an extra Mg atom in amorphous SiO2 with one OH group to six Si (charge 0, mean over cells' lowest sites) was studied in DFT (r2SCAN) (remark: this method missed its lab check; the glass is a bond-switching model), where its distance from Mg to its nearest atom equals 1.82 Å.
Within DFT (r2SCAN), an interstitial Mg atom in OSG (SiCOH) with two methyl groups per three Si atoms (net charge 0, mean of per-cell minimum-energy sites) (remark: this method missed its lab check; the glass is a bond-switching model) is found to have a distance from Mg to its nearest atom of 1.79 Å.
Within DFT (r2SCAN), interstitial Mg at the Frank partial of interstitial type in Si (space group Fd-3m) (Burgers vector 1/3⟨111⟩, line along ⟨110⟩, fault plane (111), core structure: 5/7 ring, with every atom fourfold, one defect per 15.4 Å of line) is found to have a distance from Mg to its nearest atom (at the core, charge 0) of 2.55 Å, a Löwdin charge of Mg (at the core, charge 0) of 1.41 e, a distance of its best site from the core's centre (charge 0) of 3.1 Å and an excess Voronoi volume of its best site in the clean core (charge 0) of 4.2 %.
Within DFT (r2SCAN), Mg_i in a-Si:H ([H] = 10 at.%) (net charge +1, mean of per-cell minimum-energy sites) (remark: this method missed its lab check; a learned potential made the glass; charge or spin leaves the guest in some cells) is found to have a distance from Mg to its nearest atom of 2.45 Å.